Simulation summary

- Ga₂In₄P₃As₃ (space group P4̄m2), neutral missing As atom (next to 4 In), periodic cell with 24 atoms: TM calculated electronic gap between occupied and empty levels 0.000 eV
- MnTeMoO₆, substitutional Cl on the O site (3-fold site) in a sheet, 1 out of 24: optPBE-vdW (remark: not the ground state) calculated electronic gap between occupied and empty levels 0.256 eV